With DFT-HSE06, we obtain for Yb$_2$PdPtSb$_2$ (P$\bar{4}$m2) (1/1 superlattice) a volume per atom of 24.3 A^3/atom.
Calculations on Rb$_2$SrCaAsP (Pm) (2/2 superlattice) with DFT-r2SCAN yield a hole effective mass (harmonic mean over directions) of 1.118 m_0, an isotropic shear modulus μ (Hill approximation) of 10.08 GPa, a Young's modulus (Voigt–Reuss–Hill average) of 26.25 GPa, a polycrystalline Poisson's ratio ν (Hill average) of 0.302, a v$_L$ (polycrystal) of 3.394 km/s and a shear sound speed (polycrystalline) of 1.809 km/s.
Calculations on Ba2SrMgSe2S2 (Pm) (3 + 3 superlattice) with DFT-HSE06 yield a mean interatomic distance between sulfur and its 6 nearest neighbouring atoms of 3.044 Å and a mean interatomic distance between selenium and its 6 nearest neighbouring atoms of 3.120 Å.
With GW (G0W0 from LDA), we obtain for CaBrCl (Cmmm) (1 + 1 superlattice) (remark: doubtful: a single step from semilocal orbitals may not be sound here) a calculated bandgap energy of 7.68 eV.